As8Ga3In5 in Pm / SevenNet-l3i5 (machine-learned potential) (remark: without LO-TO splitting) / maximum zone-center phonon frequency (no LO-TO splitting): 224 cm⁻¹
K4NiPdSe4 in C2/m / evGW0@PBEsol / calculated direct gap E_g,dir: 1.569 eV